DFT results

crystal  symmetry  case  method  lowest optical phonon at the zone centre (negative if imaginary) [cm⁻¹]
GaAlO<sub>3</sub>  R3c  -3% [0001] uniaxial strain  revPBE+D3  177.0